rev-vdW-DF2//r²SCAN+rVV10 run on F-covered amorphous Al2O3 (7.2 F atoms/nm²), reaction Al* + F* + HNMe2(g) → Al(NMe2)* + HF(g) at a top Al atom (originally bonded to 2 O and 2 F), cell area 1.11 nm² (remark: not checked against measurements; one patch of a glass that a learned potential made; the surface is metastable, as it has a lower form) finished: reaction energy of the ligand's uptake = 0.93 eV